DFT results

KTlHfO3 (P21/m) / HSE06 / calculated least direct gap: 3.20 eV / density: 5.84 g/cm³